First-principles data

Ca2AuN in Cmcm by r2SCAN (remark: may be too low, without LO-TO splitting) -> highest phonon frequency 481 cm-1
SrCo2O4 in P21/m by r2SCAN+U -> highest phonon frequency 689 cm-1, highest longitudinal phonon frequency at gamma 689 cm-1, mean phonon frequency 403 cm-1, Debye temperature of the mean phonon frequency 774 K, widest phonon gap 30 cm-1, zero point energy 75.0 meV/atom
SrFe2As2 in I4/mmm by r2SCAN (remark: may be too low, without LO-TO splitting) -> highest phonon frequency 276 cm-1
lithium niobite (LiNbO2) by r2SCAN -> highest phonon frequency 733 cm-1, highest longitudinal phonon frequency at gamma 733 cm-1, mean phonon frequency 390 cm-1, Debye temperature of the mean phonon frequency 749 K, widest phonon gap 0 cm-1, zero point energy 72.6 meV/atom
Mn2TiO4 in P4322 by r2SCAN+U -> highest phonon frequency 685 cm-1, highest longitudinal phonon frequency at gamma 685 cm-1, mean phonon frequency 335 cm-1, Debye temperature of the mean phonon frequency 642 K, widest phonon gap 0 cm-1, zero point energy 62.3 meV/atom
AgBi2O4 in P4/ncc by r2SCAN -> highest phonon frequency 569 cm-1, mean phonon frequency 263 cm-1, Debye temperature of the mean phonon frequency 504 K, widest phonon gap 0 cm-1, zero point energy 48.8 meV/atom, isochoric specific heat at 298 K 0.251 J/(g K)
Hf5Ge4 in Pnma by r2SCAN -> highest phonon frequency 264 cm-1, mean phonon frequency 152 cm-1, Debye temperature of the mean phonon frequency 291 K, widest phonon gap 15 cm-1, zero point energy 28.3 meV/atom, isochoric specific heat at 298 K 0.180 J/(g K)
chromatite (CaCrO4) by r2SCAN -> highest phonon frequency 1025 cm-1, highest longitudinal phonon frequency at gamma 1025 cm-1, mean phonon frequency 403 cm-1, Debye temperature of the mean phonon frequency 773 K, widest phonon gap 408 cm-1, zero point energy 74.9 meV/atom
LiAlSiO4·H2O in Pna21 by r2SCAN -> highest phonon frequency 3691 cm-1, highest longitudinal phonon frequency at gamma 3691 cm-1, mean phonon frequency 730 cm-1, Debye temperature of the mean phonon frequency 1400 K, widest phonon gap 1965 cm-1, zero point energy 135.7 meV/atom
La3InS6 in P21212 by r2SCAN -> highest phonon frequency 370 cm-1, highest longitudinal phonon frequency at gamma 370 cm-1, mean phonon frequency 175 cm-1, Debye temperature of the mean phonon frequency 335 K, widest phonon gap 12 cm-1, zero point energy 32.5 meV/atom
Ta2MoO6 in P-31m by r2SCAN+U (remark: may be too low, without LO-TO splitting) -> highest phonon frequency 724 cm-1
α-Fe6Ga5 by r2SCAN -> highest phonon frequency 303 cm-1, mean phonon frequency 179 cm-1, Debye temperature of the mean phonon frequency 343 K, widest phonon gap 0 cm-1, zero point energy 33.3 meV/atom, isochoric specific heat at 298 K 0.375 J/(g K)